Calculated properties

[DFT-r2SCAN] K4Na4O2I3Cl (Amm2) (remark: doubtful): direction-averaged hole mass mh (harmonic mean) = 1.709 m₀
[SevenNet-l3i5 (machine-learned potential)] orthorhombic NbWMo2S8 (Pmm2), neutral vacancy on the sulfur sublattice (site 1 of 4), 24-atom supercell, elemental reference states (remark: doubtful: it includes the strain energy of another functional's geometry): E_form = 2.60 eV
[DFT-PBEsol] (010) monoclinic Al5PAs3Sb surface (Cm), 6.1-Å-thick slab: surface energy σ = 0.83 J/m^2
[DFT-PBEsol] orthorhombic OsB2 (Pmmn), (100) surface, 8.7 Å film: density of electronic states g(E) within roughly 0.2 eV on either side of the Fermi level = 0.255 states/eV per atom